DFT results

When Ba2Ga4Al (space group P21/m) is calculated with DFT (r2SCAN), the interband ε_2 at 0.5 eV is 47, the interband ε_2 at 0.75 eV is 42, the interband ε_2 at 1 eV is 33, the interband ε_2 at 1.25 eV is 30, the interband ε_2 at 1.5 eV is 26 and the interband ε_2 at 2 eV is 30. We ran DFT (r2SCAN) on Nb4BSe5 (space group C2/m) and found that its interband ε_2 at 3 eV is 11 and its interband ε_2 at 5 eV is 11. We ran DFT (r2SCAN) on SrAg8In3 (space group R3m) and found that its interband ε_2 at 0.5 eV is 132, its interband ε_2 at 0.75 eV is 62, its interband ε_2 at 1 eV is 31, its interband ε_2 at 1.25 eV is 27, its interband ε_2 at 1.5 eV is 26 and its interband ε_2 at 2 eV is 16. When LaGaN (space group R-3m) is calculated with DFT (r2SCAN), the interband ε_2 at 3 eV is 8.0 and the interband ε_2 at 5 eV is 12.